{"compound": "zinc-blende CdTe", "space_group": "F4̄3m", "system": "cadmium divacancy, charge -2, atom: Te with 3 Cd at 2.77 to 2.80 Å, 2.6 Å from the defect", "method": "HSE06 ΔSCF on r²SCAN geometries", "remark": "such values missed their lab check, which had only other elements", "Te 3d core-level binding energy shift from the defect-free crystal [eV]": -1.08}
{"compound": "zinc-blende GaAs", "system": "carbon substituting for arsenic neighboring tellurium substituting for arsenic, charge 0, atom: Te with 4 Ga at 2.67 to 2.76 Å, part of the defect", "method": "HSE06 ΔSCF on r²SCAN geometries", "remark": "such values missed their lab check, which had only other elements; one k-point can split like atoms by about 0.3 eV", "Te 3d core-level binding energy shift relative to substitutional Te on the As site in charge state +1 [eV]": -0.32}
{"compound": "zinc-blende AlAs", "space_group": "F4̄3m", "system": "tellurium substituting for arsenic neighboring a hydrogen interstitial defect, charge 0, atom: Te with 4 Al at 2.66 to 3.13 Å, part of the defect", "method": "PBEsol ΔSCF on r²SCAN geometries", "remark": "such values missed their lab check, which had only other elements; one k-point can split like atoms by about 0.3 eV", "Te 3d core-level binding energy shift relative to substitutional Te on the As site in charge state +1 [eV]": -0.66}